Computed values

According to HSE06 on r²SCAN geometries, a Zn atom (bonded to 4 O at 1.90 to 2.23 Å) in low-density a-InGaZnO4 model with ρ = 5.24 g·cm⁻³ (defect-free, quenched sample 4) (remark: such values missed their lab check; a learned potential made the glass) has a quadrupole coupling C_Q of ⁶⁷Zn of 35.0 MHz.
At the HSE06 on r²SCAN geometries level, a Zn atom (bonded to 4 O; 2.50 Å from the defect) at an O vacancy holding two H (charge 0; as two H on metals; the missing O was bonded to 3 In and 1 Ga; nearest metals Ga at 1.8 Å, In at 2.3 Å, In at 2.7 Å, In at 2.7 Å and In at 3.4 Å) in amorphous In-Ga-Zn oxide (In:Ga:Zn = 3:1:1) (remark: such values missed their lab check; a learned potential made the glass) shows a quadrupole coupling C_Q of ⁶⁷Zn of -28.4 MHz.
According to DFT-r2SCAN, a Zn atom (bonded to 5 O; to 6 O without the defect; 3.11 Å from the defect) at interstitial H (charge -1; as a hydroxyl; nearest metals Zn at 2.5 Å, Ga at 2.9 Å, In at 2.9 Å, Ga at 2.9 Å and In at 3.0 Å) in amorphous multicomponent oxide with In, Ga and Zn cations in a mole ratio of 3:1:2 (remark: such values missed their lab check; a learned potential made the glass; it may ionize in a larger cell; metals trap two of the electrons, and in HSE06 such forms are almost never as stable as charge +1) has a quadrupole coupling C_Q of ⁶⁷Zn of 12.6 MHz and a field-gradient asymmetry η of 0.31.
At the LAK on r²SCAN geometries level, a Zn atom (bonded to 3 O; to 4 O without the defect; 2.17 Å from the defect) at an O vacancy (charge 0; the missing O was bonded to 1 In, 1 Ga and 2 Zn; nearest metals In at 1.5 Å, Zn at 2.2 Å, Zn at 2.3 Å, Ga at 2.7 Å and Zn at 3.5 Å) in amorphous multicomponent oxide with In, Ga and Zn cations in a mole ratio of 1:1:2 (remark: such values missed their lab check; a learned potential made the glass) shows a quadrupole coupling C_Q of ⁶⁷Zn of -18.2 MHz.